Simulation summary

According to PBEsol+U, monoclinic CuAlGaS$_{3}$Br (space group Cm, #8) has an enthalpy of mixing ΔH$_{mix}$ from the Cm end members CuGa$_{2}$S$_{3}$Br and CuAl$_{2}$S$_{3}$Br of -2.745 meV per atom.